Calculated properties

We ran r2SCAN ΔSCF on r2SCAN+rVV10 geometries on a W atom (bonded to 6 C, and to 2 Co of the surface) of intact adsorbed W(CO)6 on bare Co(0001) (coverage 1.19 per nm²) (remark: its lab check passed, but had no case like this; its calibration, in a metal, may not carry over; at best metastable, as a reacted form is lower; less sure for a transition metal in a compound) and found that its core-level W 4f7/2 binding energy (from the Fermi level, calibrated to one measured line) is 31.11 eV.
We ran DD-r2SCAN + one-dimensional multiphonon theory with HSE06 coupling on H at an interstitial site adjacent to a Nb atom occupying a Hf lattice site in baddeleyite-type HfO₂ (total magnetization (μB): 1 for q = -1, 2 for q = -2, metastable minimum for q = -1) (remark: the pair isn't bound at some charges; such values missed their lab check badly, and real capture can be far faster) and found that its direct multiphonon capture cross-section at 300 K (electron capture at charge -1) is 1.4e-17 cm².
We ran collision theory for hard spheres 5 Å across on the gas-phase ligand exchange MoH2Cl2 + AlH3 → MoH3Cl + AlH2Cl (remark: not checked against measurements; no saddle was found, and the real rate may be far lower; the pair may be trapped as a complex) and found that its log10 of an upper bound on the rate constant in cm³ molecule⁻¹ s⁻¹ (100 °C, high-pressure limit) is -9.4, its log10 of an upper bound on the rate constant in cm³ molecule⁻¹ s⁻¹ (200 °C, high-pressure limit) is -9.3, its log10 of an upper bound on the rate constant in cm³ molecule⁻¹ s⁻¹ (300 °C, high-pressure limit) is -9.3 and its log10 of an upper bound on the rate constant in cm³ molecule⁻¹ s⁻¹ (400 °C, high-pressure limit) is -9.3.
We ran rev-vdW-DF2 on the reaction RuF* + H* → Ru* + HF* on Al/Ru-terminated RuAl(110) (remark: this method puts whole depositions too far uphill) and found that its reaction energy (each species adsorbed separately) is 1.49 eV.
When the reaction O-SiH2(NEt2)* + NH3 → O-SiH(NH2)(NEt2)* + H2 (co-reactant's ligand exchange; following O-H* + SiH2(NEt2)2 → O-SiH2(NEt2)* + HNEt2; the grafted Si is bonded to one O of the surface) on α-cristobalite SiO₂(101) slab with 4.9 single Si–OH groups per square nanometer of surface (1.63 nm² supercell) is calculated with transition-state theory on HSE06-D3(BJ)//r2SCAN+rVV10 with a CCSD(T) cluster correction (remark: r2SCAN+rVV10 missed its lab check on barriers; a higher saddle may lie on the way), the log10 of the rate of crossing the barrier in s⁻¹ (from the gas at 1 Torr, per free site, 100 °C) is -11.2, the log10 of the rate of crossing the barrier in s⁻¹ (from the gas at 1 Torr, per free site, 200 °C) is -8.6, the log10 of the rate of crossing the barrier in s⁻¹ (from the gas at 1 Torr, per free site, 300 °C) is -6.8, the log10 of the rate of crossing the barrier in s⁻¹ (from the gas at 1 Torr, per free site, 400 °C) is -5.5, the log10 of the rate constant of crossing the barrier in s⁻¹ (from the adsorbed state, 100 °C) is -9.2 and the log10 of the rate constant of crossing the barrier in s⁻¹ (from the adsorbed state, 200 °C) is -4.8.
When VN (space group Fm3̄m, cubic) (tensile loading in the [111] direction, uniaxial stress state) is calculated with r2SCAN (remark: in r2SCAN the structure is unstable, or nearly so, even before it's strained), the true tensile stress (at 1% tensile strain) is 3.84 GPa, the true tensile stress (at 2.5% tensile strain) is 9.26 GPa, the true tensile stress (at 5% tensile strain) is 17.4 GPa, the true tensile stress (at 7.5% tensile strain) is 24.3 GPa, the true tensile stress (at 10% tensile strain) is 30.2 GPa and the true tensile stress (at 12.5% tensile strain) is 36.5 GPa.
When a ferroelectric Pca2_1 Hf₀.₅Zr₀.₅O₂(001) film sandwiched between W(110) electrodes under short-circuit conditions (N = 8 cation planes, ordered solid solution, bcc W coherently strained to the film, abrupt single-domain slab, P measured from cubic Fm-3m fluorite, one monolayer of Ru in place of the top electrode's first plane) is calculated with LDA on r2SCAN+rVV10 geometries (remark: not checked against measurements; an electrode reconstructed; such voltages were far off in lab checks, mostly with the wrong sign), the built-in voltage (top electron barrier minus bottom, at zero displacement field) is 0.35 V.
We ran HSE06 ΔSCF on r2SCAN geometries on a Ga atom (neighbours O at 1.81, 1.85, 1.86 and 1.89 Å; nearest metal In at 2.94 Å; 2.14 Å from the defect) at an O vacancy (charge +2; the missing O was bonded to 2 Ga and 1 Zn; nearest metals Ga at 2.1 Å, Ga at 2.4 Å, Ga at 2.8 Å, Ga at 3.0 Å and Zn at 3.2 Å) in amorphous indium gallium zinc oxide with an atomic ratio of In:Ga:Zn = 1:4:1 (remark: not checked against measurements; a learned potential made the glass; without the cell's charged background, about 0.2 eV higher per unit of positive charge) and found that its core-level Ga 2p binding-energy shift (relative to its element's mean in the defect-free film) is 0.36 eV.
When perovskite-phase BaZrO₃ with 2 tantalum substituted for zirconium and 1 barium vacancy for every 8 formula units (most stable of the configurations tested, unstressed R3̄m structure) is calculated with HSE06 on r2SCAN+rVV10 geometries (remark: not checked against measurements), the computed band gap is 4.5 eV.
When Zn-Zr co-doped wurtzite AlN with 8.33% Zn and 8.33% Zr on the cation sites ((0001) thin film, in-plane biaxial strain +2%, one Al₄₀Zn₄Zr₄N₄₈ quasirandom supercell, homogeneous ferroelectric switching along the path through the planar h-BN-like configuration) is calculated with PBEsol (remark: not checked against measurements), the switching barrier is 197.8 meV per formula unit, the energy of the reversed state relative to the start, with the dopants left in place is -1.6 meV per formula unit and the spontaneous polarization (half the charge switched along c) is 113.2 μC/cm².
When interstitial Al in wurtzite AlN (space group P63mc) (net spin 0 μB at charge +3 and 1 μB at charge +2, in a metastable form at charge +2) is calculated with r2SCAN (remark: one charge is never the lowest (negative U); such values missed their lab check), the relaxation energy (charge +3, from the geometry of charge +2) is 1.66 eV.
When a Nb atom occupying a Zr lattice site adjacent to a Cl atom occupying an O lattice site in m-ZrO₂ (energetically preferred configuration in each charge state) is calculated with DD-r2SCAN (remark: not checked against measurements), the transition level above valence band (0/-1) is 5.59 eV, the pressure coefficient of the transition level's height above the valence band (0/-1) is 25 meV/GPa and the pressure coefficient of the transition level's depth below the conduction band (0/-1) is -23 meV/GPa.
When a Ba atom occupying a Ta lattice site in anosovite-type Ta₃N₅ (4c site, 6-fold coordinated by nitrogen, average site–N distance 2.08 Å) is calculated with HSE06, the transition level above valence band (+1/-3) is 1.35 eV and the transition level below conduction band (+1/-3) is 0.92 eV.
We ran HSE06 on Si on C's site near the interface of nitrided SiO2 on the polar faces of 4H-SiC (0.7 Å into the 4H-SiC from interface 1, the Si face, (0001), of 4H-SiC against nitrided SiO2, at a site bonded to 4 Si) (remark: one site in one model; a metastable level; includes a wider rearrangement of the stack; its rebonding leaves an atom further out short of a bond; not converged with the cell's size; this method missed its lab check) and found that its transition level above valence band of 4H-SiC (+4/+3) is 0.40 eV, its transition level below conduction band of 4H-SiC (+4/+3) is 2.73 eV, its transition level above valence band of amorphous SiO2 (+4/+3) is 2.96 eV and its transition level below conduction band of amorphous SiO2 (+4/+3) is 4.51 eV.
When Pb on Ga's site in beta-Ga2O3 (space group C2/m) (charge 0, spin 1/2, on the Ga site with 6 O at a mean 2.00 Å, about Cs symmetry, nucleus: O with 2 Ga at 1.83 to 1.93 Å and 1 Pb at 2.20 Å, 2.2 Å from the atom with the most spin, mean of 2 alike) is calculated with r2SCAN on HSE06 geometries (remark: this charge is never the stable one; in a test radical the isotropic part was over 25% off the all-electron value), the isotropic ¹⁷O hyperfine coupling a is -86.8 MHz and the axial ¹⁷O hyperfine coupling b (A∥ = a + 2b) is -23.1 MHz.
When S at a vacancy trap on the Ni sublattice of Ni₂Al₃ (space group P3̄m1, trigonal) (S coordinated by 7 Al, vacancy formation energy included, S from H₂S releasing H₂, removed Ni referenced to elemental Ni) is calculated with PBEsol on rescaled r2SCAN geometries (remark: not checked against measurements), the solution energy (without zero-point energy) is 2.06 eV and the solution energy (with zero-point energy from r2SCAN) is 1.97 eV.
When a periodically ordered alloy containing 1 Bi_Cu per 16 Cu lattice sites in Cu (space group Fm3̄m, cubic) (neutral Cu₁₅Bi cell of space group Im-3m, uniaxial tension along [110], other stress components relaxed) is calculated with r2SCAN (remark: not checked against measurements; earlier instabilities weren't tested), the ideal tensile strength (first peak of the true stress) is 3.54 GPa, the engineering tensile strain at the peak stress is 6.9 % and the change in the ideal tensile strength from the pure host's is -34.9 %.
When the F-43m phase of BP with Mg-for-B substitution at 6.25% of the B positions (doping level 2.7×10²¹ cm⁻³) (regularly spaced neutral dopants, constrained to the pristine r2SCAN cell, no SO coupling) is calculated with r2SCAN (remark: not checked against measurements), the dopant scattering potential for holes (rms matrix element times cell volume, between states 0.98 Å⁻¹ apart and 0.48 eV from the band edge) is 160 eV Å³.
We ran LAK on r2SCAN geometries on an O atom (bonded to 1 In and 2 Ga at 1.86 to 2.10 Å) in amorphous indium gallium zinc oxide with an atomic ratio of In:Ga:Zn = 2:3:1 (defect-free quenched configuration #4) (remark: such values missed their lab check; a learned potential made the glass) and found that its quadrupole coupling C_Q of ¹⁷O is 4.92 MHz.
We ran HISS on the C interstitial near the Al₂O₃/4H-SiC(0001) interface (d = 4.4 Å on the 4H-SiC side of interface 1 with Al₂O₃, Si face (0001), bonding 1C+2Si (q = +2), 1C+3Si (q = -2)) (remark: one site in one model; shallow levels aren't counted) and found that its stable charge with the Fermi level at the VBM of 4H-SiC is 2 e and its stable charge with the Fermi level at the CBM of 4H-SiC is -2 e.
When an O atom (of a hydroxyl; neighbours In at 2.05 Å (which has 6 O), In at 2.12 Å (6 O); H at 0.978 Å; 0.98 Å from the defect) at interstitial H (charge +1; as a hydroxyl; nearest metals Ga at 2.3 Å, In at 2.5 Å, Zn at 2.5 Å, In at 2.8 Å and In at 3.4 Å) in amorphous InGaZnO4 is calculated with r2SCAN ΔSCF (remark: a learned potential made the glass; includes a lasting rearrangement of the glass; without the cell's charged background, about 0.2 eV higher per unit of positive charge), the core-level O 1s binding-energy shift (relative to its element's mean in the defect-free film) is 0.56 eV.
When an As-site vacancy near the interface of Al₂O₃ atop As-terminated In₀.₅Ga₀.₅As(001) (IF 1, upper As-terminated (001) In₀.₅Ga₀.₅As face against Al₂O₃, depth 6.8 Å in In₀.₅Ga₀.₅As, NN: 2 Ga, 2 In) is calculated with HSE06 (remark: one site in one model; the defect moves or rebonds away from this site), the net spin moment (charge state -3) is 0.00 μB and the shortest distance across the vacancy, Ga-In (charge state -3) is 2.66 Å.
We ran RPBE ΔSCF on r2SCAN+rVV10 geometries on an O atom (bonded to C, and to 3 Ta of the surface) of intact adsorbed acetylacetone (enol) on clean Ta(110) (adsorbate coverage of 0.81 per nm²) (remark: its lab check passed, but had no case like this) and found that its core-level O 1s binding energy (from the Fermi level, calibrated to one measured line) is 531.97 eV.
We ran transition-state theory with Eckart tunneling on ωB97M-V//ωB97X-D3(BJ) on the protonolysis reaction SiH₂Cl₂(g) + CH₃CH₂OH(g) → SiHCl₂OCH₂CH₃(g) + H₂(g) (remark: this method missed its lab check on rates) and found that its log10 of the rate constant in cm³ molecule⁻¹ s⁻¹ (100 °C, high-pressure limit) is -29.2, its log10 of the rate constant in cm³ molecule⁻¹ s⁻¹ (200 °C, high-pressure limit) is -26.3, its log10 of the rate constant in cm³ molecule⁻¹ s⁻¹ (300 °C, high-pressure limit) is -24.4 and its log10 of the rate constant in cm³ molecule⁻¹ s⁻¹ (400 °C, high-pressure limit) is -22.9.
We ran r2SCAN+rVV10 on the reaction Se-Se + HBr → Se-Br + H-Se of one molecule with one Se-Se bond in amorphous GeSe2 (at one 2.34 Å bond picked as typical, with the attacked Se bonded to 1 Se and 1 Ge, and the leaving Se to 1 Se and 1 Ge at an angle of 102° to the bond) (remark: barely checked against measurements; a learned potential made the glass; probably about 0.2 eV too low, to judge by coupled cluster on molecules; the highest of 2 saddles; the attacked bond doesn't fully break) and found that its transition-state energy (relative to the free gas and the empty glass) is 1.28 eV and its activation barrier (from the molecule's lowest state beside the bond) is 1.76 eV.
When F on C's site next to Ga on Si's site in 4H-SiC (space group P63mc) (in its lowest form at each charge) is calculated with HSE06 (remark: not checked against measurements), the change in formation energy at a hydrostatic volume change of -1.5% (charge +2, Fermi level at the valence band top) is 161 meV, the change in formation energy at a hydrostatic volume change of +1.5% (charge +2, Fermi level at the valence band top) is -160 meV, the change in formation energy at -2% biaxial strain in the (001) plane (charge +2, Fermi level at the valence band top) is 479 meV, the change in formation energy at +2% biaxial strain in the (001) plane (charge +2, Fermi level at the valence band top) is -216 meV, the change in formation energy at -1% strain under uniaxial stress along [100] in the most favourable orientation (charge +2, Fermi level at the valence band top) is 195 meV and the change in formation energy at +1% strain under uniaxial stress along [100] in the most favourable orientation (charge +2, Fermi level at the valence band top) is -1 meV.
When the elementary step SiI₂CH₃* + * → CH₃* + SiI₂* on Si-terminated Mo₅Si₃(110) is calculated with harmonic transition-state theory on r2SCAN+rVV10//rev-vdW-DF2 (remark: the same calculation in rev-vdW-DF2 missed its lab check on barriers), the log10 of the forward rate constant in s⁻¹ (200 °C) is 0.4, the log10 of the forward rate constant in s⁻¹ (300 °C) is 2.5, the log10 of the forward rate constant in s⁻¹ (400 °C) is 4.1 and the log10 of the backward rate constant in s⁻¹ (300 °C, per site at unit coverages) is 0.1.
We ran harmonic transition-state theory on RPBE//rev-vdW-DF2 on the reaction Al(CH3CH(CH2)CH3)3Cl* + ZrCpCl2* → Al(CH3CH(CH2)CH3)2Cl* + Zr(CH3CH(CH2)CH3)CpCl2* on Al-terminated D023-ZrAl3(110) and found that its log10 of the forward rate constant in s⁻¹ (200 °C, per site at unit coverages) is -10.3, its log10 of the forward rate constant in s⁻¹ (300 °C, per site at unit coverages) is -6.5, its log10 of the forward rate constant in s⁻¹ (400 °C, per site at unit coverages) is -3.8 and its log10 of the backward rate constant in s⁻¹ (300 °C, per site at unit coverages) is 2.0.
We ran rev-vdW-DF2 + harmonic transition-state theory on inward C diffusion at Ti(0001) (1.9 × 10¹⁴ C atoms/cm², migration from the most favorable site no deeper than 2.15 Å to the most favorable one 2.15–4.3 Å deep) (remark: this method missed its lab check; magnetic, but relaxed without spin; a whole plane shifted sideways, so it may depend on the slab's size) and found that its log10 of the rate constant in s⁻¹ (200 °C) is 0.6, its log10 of the rate constant in s⁻¹ (300 °C) is 2.8 and its log10 of the rate constant in s⁻¹ (400 °C) is 4.3.
When a Zn atom (bonded to 4 O; 3.14 Å from the defect) at interstitial H (charge -1; as a hydroxyl; nearest metals Zn at 2.4 Å, Zn at 2.6 Å, Zn at 2.6 Å, Zn at 2.6 Å and Zn at 2.7 Å) in amorphous oxide of Ga and Zn in the atomic ratio 1:2 is calculated with HSE06 on r2SCAN geometries (remark: such values missed their lab check; a learned potential made the glass; metals trap two of the electrons, and in HSE06 such forms are almost never as stable as charge +1; includes a lasting rearrangement of the glass), the quadrupole coupling C_Q of ⁶⁷Zn is 18.9 MHz.
We ran r2SCAN with semicore states on an O atom (bonded to 4 In at 2.12 to 2.21 Å) in amorphous oxide of In and Ga in the atomic ratio 1:1 (defect-free quenched configuration #5) (remark: such values missed their lab check; a learned potential made the glass) and found that its quadrupole coupling C_Q of ¹⁷O is 1.51 MHz.
When a C atom (in C2F3O2; bonded to 2 O and C) of the adsorbed product of the step OH* + CF3COOH → O2CCF3* + H2O on hydroxylated rutile SnO₂(110) with 4.7 terminal and 4.7 bridging OH per nm² (adsorbate coverage of 0.78 per nm²) is calculated with PBEsol ΔSCF on r2SCAN+rVV10 geometries (remark: not checked against measurements; the product may have lower forms; less sure, as electrons probably drifted into a level that the hole pulls down), the core-level C 1s binding-energy shift (relative to C bonded to 2 O and C in gaseous CF3COOH) is -2.26 eV.